Calculated properties

Task: estimate the DD-r2SCAN result for a Pb dopant on an Al site (Pb_Al) in corundum (aluminum(III) oxide) (total spin moment of 0 μB in the +1 charge state and 1 μB in the 0 charge state).
Answer: mass-weighted displacement ΔQ between charge states +1 and 0 2.91 amu^½ Å and peak atomic displacement for the +1/0 charge-state pair 0.17 Å

Task: estimate the PBE0-D3(BJ)/SMD//B3LYP-D4 result for the breaking of the Ga-O bond in a cluster model of Ga2O3, GaCl2(H2O)-OGa(OH)2(H2O), on reaction with F⁻ in the aqueous phase (3 additional explicit water molecules, 1 M etchant, pathway in which the metal first binds the incoming group) (remark: this method missed its lab check; the metal has fewer neighbors than in many solids, so may react far more easily than its film; the metal may hold too few waters; ωB97M-V's barriers on metals are below measured ones; forms with a further bridge, which can be much lower, were left out).
Answer: effective activation Gibbs energy at 25 °C (maximum rise above the lowest preceding minimum, reactants included) 30.6 kJ mol⁻¹ and log10 of the per-bond transition state theory rate in s⁻¹ at 25 °C in 1 M etchant 7.4

Task: estimate the r2SCAN on HSE06 geometries result for Al on Zr's site next to Y on Zr's site in monoclinic ZrO2 (P21/c) (charge -1, spin 1/2, about C1 symmetry, nucleus: O with 1 Al at 1.89 Å, 1 Zr at 2.17 Å and 1 Y at 2.57 Å, with the most spin) (remark: this charge is never the stable one; in a test radical the isotropic part was over 25% off the all-electron value).
Answer: ¹⁷O A_iso -84.4 MHz and anisotropic ¹⁷O hyperfine coupling constant b (A∥ = a + 2b) -83.9 MHz

Q: What does r2SCAN give for C on Si's site with added F near the interface of nitrided SiO2 on the polar faces of 4H-SiC (nitrided SiO2/4H-SiC interface 1 (Si face, (0001)), 5.8 Å into the 4H-SiC) (remark: one site in one model; not checked against measurements)?
A: The F binding energy, interstitial reference 7.3 Å into the 4H-SiC (positive = bound), p-type limit with E_F at the 4H-SiC VBM is 1.27 eV, the F trapping energy relative to the F interstitial 7.3 Å into 4H-SiC (positive = bound), E_F at the gap center of 4H-SiC is -0.08 eV and the E_b (positive = bound) vs. F_i at 7.3 Å depth in 4H-SiC, E_F = E_CBM of 4H-SiC is -0.39 eV.

Q: What does PBEsol give for RuSi (Pm-3m) (in shear on (110) along [001], other stresses relaxed) (remark: not checked against measurements; in r2SCAN an instability sets in before the peak)?
A: The γ_eng at τ_peak is 28 %.

Task: estimate the r2SCAN with half a core hole result for an O atom (neighbours Ga at 1.81 Å (which has 4 O), Zn at 1.85 Å (4 O), Zn at 1.91 Å (4 O)) in amorphous gallium zinc oxide with an atomic Ga:Zn ratio of 1:1 (defect-free, melt-quenched sample 8, broadened by 1 eV, energy scale aligned to the experimental peak of ZnO) (remark: not checked against measurements; a learned potential made the glass).
Answer: O K-edge absorption cross section at the 1st of 3 peaks 1.14 Mb, cross section at the 2nd of 3 maxima in the O K-edge NEXAFS 0.77 Mb and peak absorption cross section σ_peak at the oxygen K edge (3rd peak out of 3) 0.62 Mb

Task: estimate the HSE06 on r2SCAN geometries result for an O atom (bonded to 3 Ga; 3.44 Å from the defect) at interstitial H (charge -1; as a hydroxyl; nearest metals Ga at 2.4 Å, Ga at 2.4 Å, Ga at 2.9 Å, Ga at 3.3 Å and Ga at 3.4 Å) in amorphous Ga2O3 (remark: such values missed their lab check; a learned potential made the glass; metals trap two of the electrons; includes a lasting rearrangement of the glass).
Answer: ¹⁷O quadrupole coupling constant (C_Q) 5.77 MHz

Task: estimate the r2SCAN+rVV10 result for the short-circuited ZrN(111)/wz-Al0.75Y0.25N(0001)/ZrN(111) heterostructure with each electrode terminated by its N plane (8 cation planes, ordered alloy with zigzag chains of the minority cation, rock-salt ZrN strained to the film, single domain, planes counted from the interface the polarization points away from) (remark: not checked against measurements; an electrode reconstructed; an interface reacted).
Answer: local cation–anion polar displacement normal to the interface at cation plane 1 0.29 Å, local cation–anion polar displacement normal to the interface at cation plane 2 0.53 Å, local cation–anion polar displacement normal to the interface at cation plane 3 0.55 Å, local cation–anion polar displacement normal to the interface at cation plane 4 0.55 Å, local cation–anion polar displacement normal to the interface at cation plane 5 0.55 Å and local cation–anion polar displacement normal to the interface at cation plane 6 0.56 Å

Task: estimate the PBEsol ΔSCF on r2SCAN+rVV10 geometries result for an O atom (in CO; bonded to C) of the adsorbed product of the step CCTBA → CO* + C11H10Co2O5* (CCTBA dissociates at its Co-C bond) on clean Pt(111) (adsorbed at an areal density of 0.94/nm²) (remark: its lab check passed, but had no case like this; the program warned about the relaxation's electronic state; the product may have lower forms).
Answer: O 1s binding energy (referenced to the Fermi level, calibrated to one measured line) 530.48 eV

Task: estimate the HSE06 on r2SCAN geometries result for a Zn atom (bonded to 4 O; 3.78 Å from the defect) at an O vacancy (charge 0; the missing O was bonded to 3 In and 2 Zn; nearest metals Zn at 1.6 Å, In at 1.9 Å, In at 2.4 Å, Zn at 2.4 Å and In at 2.7 Å) in amorphous In-Zn oxide (In:Zn = 1:2) (remark: such values missed their lab check; a learned potential made the glass; includes a lasting rearrangement of the glass).
Answer: electric quadrupole interaction constant C_Q(⁶⁷Zn) -14.4 MHz

Q: What does r2SCAN+rVV10 give for wurtzite GaN with Mg on 16.7% of the cation sites and Zr on 16.7% of the cation sites ((0001) film at -2% biaxial strain, one quasi-random Ga32Mg8Zr8N48 cell, lowest unconstrained path found for polarization reversal in 48 formula units) (remark: not checked against measurements)?
A: The energy barrier to polarisation reversal, ΔE_b is 90.0 meV per formula unit.

Task: estimate the PBEsol on HSE06 geometries result for Be on Ga's site next to Be on Ga's site in wurtzite GaN (P63mc) (charge -1, spin 1/2, about Cs symmetry, nucleus: Ga with 4 N at 1.95 Å, 5.13 Å from the atom with the most spin) (remark: the isotropic part lacks core polarization).
Answer: A_iso(⁶⁹Ga) 2.04 MHz and ⁶⁹Ga anisotropic hyperfine parameter b (A∥ = a + 2b) 2.04 MHz